First-principles data

compound, symmetry, case, method, result
HInO2, Pnnm, on the lattice of HGaO2, PBEsol, static dielectric constant ε_0 11.3
Mo2W2Nb, Cm, +3.6% biaxial strain in the (001) plane, r2SCAN, longest Nb–neighbour distance in the first coordination sphere 2.873 Å; strain component in the direction normal to (001) -2.972 %
SrMn4Cu4As4, I4/m, -, PBE, "calculated gap between occupied and unoccupied bands at the sampled k-points (may overestimate the band gap, reported as 0 below 0.1 eV) 0.00 eV"
InB3N4, P-43m, -, GFN1-xTB (tight binding), volume 8.2 A^3/atom